Simulation summary

r²SCAN-D4//ωB97X-D3(BJ) run on loss of CO from MnI(CO)5 to give MnI(CO)4 in the gas phase (remark: not checked against measurements) finished: bond dissociation energy at 0 K = 1.43 eV
B2GP-PLYP-D3(BJ)//ωB97X-D3(BJ) run on loss of PH3 from InH2(PH3) to give InH2 in the gas phase (remark: not checked against measurements) finished: bond dissociation energy at 0 K = 0.38 eV